Relaxed structures from a DFT study of CH3C(O)2CHC(C)O adsorbed on Rh(100)

They can include metastable forms and reference structures, such as a clean host or a free molecule. Learned potentials proposed many of the starting structures, and made any amorphous part.

A slab (C5H4O3Rh80), relaxed in rev-vdW-DF2 with the first 48 atoms held:
92
Lattice="10.7803 0 0 0 10.7803 0 0 0 25" pbc="T T F"
Rh 0 0 6
Rh 2.695 0 6
Rh 5.39 0 6
Rh 8.085 0 6
Rh 0 2.695 6
Rh 2.695 2.695 6
Rh 5.39 2.695 6
Rh 8.085 2.695 6
Rh 0 5.39 6
Rh 2.695 5.39 6
Rh 5.39 5.39 6
Rh 8.085 5.39 6
Rh 0 8.085 6
Rh 2.695 8.085 6
Rh 5.39 8.085 6
Rh 8.085 8.085 6
Rh 1.347 1.347 7.906
Rh 4.043 1.347 7.906
Rh 6.738 1.347 7.906
Rh 9.433 1.347 7.906
Rh 1.347 4.043 7.906
Rh 4.043 4.043 7.906
Rh 6.738 4.043 7.906
Rh 9.433 4.043 7.906
Rh 1.347 6.738 7.906
Rh 4.043 6.738 7.906
Rh 6.738 6.738 7.906
Rh 9.433 6.738 7.906
Rh 1.347 9.433 7.906
Rh 4.043 9.433 7.906
Rh 6.738 9.433 7.906
Rh 9.433 9.433 7.906
Rh 0 0 9.811
Rh 2.695 0 9.811
Rh 5.39 0 9.811
Rh 8.085 0 9.811
Rh 0 2.695 9.811
Rh 2.695 2.695 9.811
Rh 5.39 2.695 9.811
Rh 8.085 2.695 9.811
Rh 0 5.39 9.811
Rh 2.695 5.39 9.811
Rh 5.39 5.39 9.811
Rh 8.085 5.39 9.811
Rh 0 8.085 9.811
Rh 2.695 8.085 9.811
Rh 5.39 8.085 9.811
Rh 8.085 8.085 9.811
Rh 1.353 1.348 11.714
Rh 4.048 1.349 11.723
Rh 9.428 1.342 11.728
Rh 6.736 1.352 11.735
Rh 4.036 4.033 11.709
Rh 9.431 4.037 11.726
Rh 1.332 4.055 11.742
Rh 6.747 4.054 11.746
Rh 4.039 6.733 11.723
Rh 6.748 6.735 11.708
Rh 9.44 6.739 11.733
Rh 1.348 9.425 11.74
Rh 4.041 9.436 11.717
Rh 6.734 9.437 11.725
Rh 9.442 9.422 11.746
Rh 1.337 6.74 11.759
Rh 0.009 0.019 13.548
Rh 2.704 0.007 13.548
Rh 8.082 0.002 13.547
Rh 0.008 2.675 13.542
Rh 2.698 2.693 13.549
Rh 8.085 2.688 13.547
Rh 2.709 5.376 13.546
Rh 2.728 8.096 13.547
Rh 5.383 10.778 13.548
Rh 5.382 2.7 13.552
Rh 0.035 5.353 13.621
Rh 5.375 5.392 13.616
Rh 0.017 8.119 13.621
Rh 5.403 8.085 13.607
Rh 8.041 5.392 13.695
Rh 8.098 8.12 13.668
C 6.637 6.702 14.534
O 9.492 5.645 15.164
O 10.74 7.598 15.519
C 8.371 7.761 15.718
C 9.624 6.9 15.937
C 7.041 7.061 15.932
H 8.456 8.7 16.286
O 6.433 6.918 16.972
C 9.816 6.475 17.39
H 10.708 5.837 17.454
H 8.937 5.92 17.744
H 9.961 7.363 18.017

A slab (C5H4O3Rh80), relaxed in rev-vdW-DF2 with the first 48 atoms held:
92
Lattice="10.7803 0 0 0 10.7803 0 0 0 25" pbc="T T F"
Rh 0 0 6
Rh 2.695 0 6
Rh 5.39 0 6
Rh 8.085 0 6
Rh 0 2.695 6
Rh 2.695 2.695 6
Rh 5.39 2.695 6
Rh 8.085 2.695 6
Rh 0 5.39 6
Rh 2.695 5.39 6
Rh 5.39 5.39 6
Rh 8.085 5.39 6
Rh 0 8.085 6
Rh 2.695 8.085 6
Rh 5.39 8.085 6
Rh 8.085 8.085 6
Rh 1.347 1.347 7.906
Rh 4.043 1.347 7.906
Rh 6.738 1.347 7.906
Rh 9.433 1.347 7.906
Rh 1.347 4.043 7.906
Rh 4.043 4.043 7.906
Rh 6.738 4.043 7.906
Rh 9.433 4.043 7.906
Rh 1.347 6.738 7.906
Rh 4.043 6.738 7.906
Rh 6.738 6.738 7.906
Rh 9.433 6.738 7.906
Rh 1.347 9.433 7.906
Rh 4.043 9.433 7.906
Rh 6.738 9.433 7.906
Rh 9.433 9.433 7.906
Rh 0 0 9.811
Rh 2.695 0 9.811
Rh 5.39 0 9.811
Rh 8.085 0 9.811
Rh 0 2.695 9.811
Rh 2.695 2.695 9.811
Rh 5.39 2.695 9.811
Rh 8.085 2.695 9.811
Rh 0 5.39 9.811
Rh 2.695 5.39 9.811
Rh 5.39 5.39 9.811
Rh 8.085 5.39 9.811
Rh 0 8.085 9.811
Rh 2.695 8.085 9.811
Rh 5.39 8.085 9.811
Rh 8.085 8.085 9.811
Rh 1.353 1.338 11.731
Rh 4.042 1.335 11.73
Rh 9.432 1.345 11.727
Rh 6.739 1.351 11.714
Rh 1.345 4.04 11.729
Rh 4.048 4.045 11.715
Rh 6.742 4.042 11.724
Rh 9.432 4.039 11.731
Rh 1.363 6.743 11.748
Rh 4.033 6.746 11.741
Rh 6.73 6.727 11.71
Rh 9.435 6.737 11.727
Rh 1.36 9.431 11.731
Rh 6.738 9.432 11.725
Rh 9.446 9.428 11.708
Rh 4.038 9.42 11.768
Rh 5.428 0.019 13.541
Rh 2.703 2.712 13.54
Rh 5.398 2.698 13.547
Rh 8.08 2.69 13.547
Rh 10.778 2.684 13.549
Rh 2.707 5.364 13.541
Rh 8.076 5.392 13.548
Rh 10.769 5.367 13.538
Rh 5.418 8.067 13.541
Rh 8.104 0 13.617
Rh 2.702 0.113 13.614
Rh 5.399 5.383 13.551
Rh 8.062 8.096 13.617
Rh 10.679 8.056 13.639
Rh 2.762 8.022 13.742
Rh 0.041 10.777 13.678
C 9.357 9.42 14.547
O 1.245 7.967 15.196
O 2.807 9.592 15.181
C 0.487 10.255 15.681
C 1.586 9.207 15.849
C 9.856 9.718 15.93
H 0.699 0.366 16.291
O 9.271 9.669 16.992
C 1.904 8.913 17.303
H 2.669 8.127 17.353
H 0.995 8.578 17.822
H 2.283 9.821 17.792

A slab (C5H4O3Rh80), relaxed in rev-vdW-DF2 with the first 48 atoms held:
92
Lattice="10.7803 0 0 0 10.7803 0 0 0 25" pbc="T T F"
Rh 0 0 6
Rh 2.695 0 6
Rh 5.39 0 6
Rh 8.085 0 6
Rh 0 2.695 6
Rh 2.695 2.695 6
Rh 5.39 2.695 6
Rh 8.085 2.695 6
Rh 0 5.39 6
Rh 2.695 5.39 6
Rh 5.39 5.39 6
Rh 8.085 5.39 6
Rh 0 8.085 6
Rh 2.695 8.085 6
Rh 5.39 8.085 6
Rh 8.085 8.085 6
Rh 1.347 1.347 7.906
Rh 4.043 1.347 7.906
Rh 6.738 1.347 7.906
Rh 9.433 1.347 7.906
Rh 1.347 4.043 7.906
Rh 4.043 4.043 7.906
Rh 6.738 4.043 7.906
Rh 9.433 4.043 7.906
Rh 1.347 6.738 7.906
Rh 4.043 6.738 7.906
Rh 6.738 6.738 7.906
Rh 9.433 6.738 7.906
Rh 1.347 9.433 7.906
Rh 4.043 9.433 7.906
Rh 6.738 9.433 7.906
Rh 9.433 9.433 7.906
Rh 0 0 9.811
Rh 2.695 0 9.811
Rh 5.39 0 9.811
Rh 8.085 0 9.811
Rh 0 2.695 9.811
Rh 2.695 2.695 9.811
Rh 5.39 2.695 9.811
Rh 8.085 2.695 9.811
Rh 0 5.39 9.811
Rh 2.695 5.39 9.811
Rh 5.39 5.39 9.811
Rh 8.085 5.39 9.811
Rh 0 8.085 9.811
Rh 2.695 8.085 9.811
Rh 5.39 8.085 9.811
Rh 8.085 8.085 9.811
Rh 4.042 1.35 11.721
Rh 6.737 1.336 11.709
Rh 1.34 1.362 11.735
Rh 1.355 4.039 11.728
Rh 4.041 4.039 11.724
Rh 6.735 4.047 11.718
Rh 9.437 4.042 11.71
Rh 1.337 6.743 11.723
Rh 4.045 6.741 11.719
Rh 6.742 6.761 11.733
Rh 9.423 6.755 11.717
Rh 1.337 9.432 11.729
Rh 4.05 9.439 11.713
Rh 6.752 9.42 11.745
Rh 9.45 1.358 11.752
Rh 9.422 9.428 11.765
Rh 2.706 0.001 13.548
Rh 8.069 0.009 13.548
Rh 2.71 2.692 13.548
Rh 5.396 2.684 13.542
Rh 2.698 5.396 13.536
Rh 5.364 5.383 13.53
Rh 2.72 8.093 13.537
Rh 5.376 8.094 13.543
Rh 0.018 0.01 13.551
Rh 5.389 0.006 13.55
Rh 8.07 2.651 13.625
Rh 8.02 5.308 13.624
Rh 0.034 5.455 13.628
Rh 0.116 8.096 13.616
Rh 0.045 2.651 13.776
Rh 8.044 8.123 13.773
C 9.274 4.01 14.461
O 9.663 8.118 15.235
O 8.055 6.55 15.254
C 10.216 4.399 15.498
C 10.414 5.829 15.704
O 0.282 3.45 15.816
C 9.295 6.873 15.877
H 0.531 6.087 16.277
C 9.026 7.165 17.345
H 8.244 7.933 17.421
H 8.687 6.249 17.848
H 9.941 7.532 17.831

A slab (C5H4O3Rh80), relaxed in rev-vdW-DF2 with the first 48 atoms held:
92
Lattice="10.7803 0 0 0 10.7803 0 0 0 25" pbc="T T F"
Rh 0 0 6
Rh 2.695 0 6
Rh 5.39 0 6
Rh 8.085 0 6
Rh 0 2.695 6
Rh 2.695 2.695 6
Rh 5.39 2.695 6
Rh 8.085 2.695 6
Rh 0 5.39 6
Rh 2.695 5.39 6
Rh 5.39 5.39 6
Rh 8.085 5.39 6
Rh 0 8.085 6
Rh 2.695 8.085 6
Rh 5.39 8.085 6
Rh 8.085 8.085 6
Rh 1.347 1.347 7.906
Rh 4.043 1.347 7.906
Rh 6.738 1.347 7.906
Rh 9.433 1.347 7.906
Rh 1.347 4.043 7.906
Rh 4.043 4.043 7.906
Rh 6.738 4.043 7.906
Rh 9.433 4.043 7.906
Rh 1.347 6.738 7.906
Rh 4.043 6.738 7.906
Rh 6.738 6.738 7.906
Rh 9.433 6.738 7.906
Rh 1.347 9.433 7.906
Rh 4.043 9.433 7.906
Rh 6.738 9.433 7.906
Rh 9.433 9.433 7.906
Rh 0 0 9.811
Rh 2.695 0 9.811
Rh 5.39 0 9.811
Rh 8.085 0 9.811
Rh 0 2.695 9.811
Rh 2.695 2.695 9.811
Rh 5.39 2.695 9.811
Rh 8.085 2.695 9.811
Rh 0 5.39 9.811
Rh 2.695 5.39 9.811
Rh 5.39 5.39 9.811
Rh 8.085 5.39 9.811
Rh 0 8.085 9.811
Rh 2.695 8.085 9.811
Rh 5.39 8.085 9.811
Rh 8.085 8.085 9.811
Rh 4.021 1.33 11.748
Rh 9.438 1.347 11.737
Rh 6.732 1.353 11.712
Rh 1.335 4.046 11.746
Rh 4.04 4.037 11.712
Rh 6.732 4.046 11.72
Rh 9.438 4.051 11.733
Rh 1.34 6.736 11.712
Rh 6.732 6.734 11.727
Rh 9.421 6.727 11.726
Rh 4.03 6.752 11.739
Rh 1.355 9.443 11.722
Rh 4.051 9.439 11.71
Rh 6.741 9.434 11.717
Rh 9.448 9.441 11.742
Rh 1.339 1.336 11.762
Rh 5.408 0.006 13.543
Rh 8.063 0.008 13.546
Rh 5.387 2.697 13.549
Rh 8.068 2.696 13.548
Rh 5.38 5.381 13.546
Rh 8.062 5.383 13.547
Rh 5.407 8.088 13.54
Rh 8.073 8.089 13.533
Rh 2.726 0.016 13.631
Rh 10.74 0.018 13.64
Rh 2.706 2.702 13.552
Rh 10.766 2.702 13.553
Rh 2.704 5.368 13.628
Rh 10.722 8.122 13.622
Rh 10.73 5.336 13.733
Rh 2.744 8.071 13.698
C 1.564 6.718 14.507
O 2.378 9.452 15.195
C 0.533 6.976 15.497
O 0.444 10.698 15.557
C 0.177 8.362 15.727
O 10.543 5.949 15.774
C 1.126 9.555 15.95
H 10.008 8.512 16.255
C 1.533 9.693 17.415
H 2.159 10.588 17.528
H 2.101 8.807 17.732
H 0.637 9.798 18.042
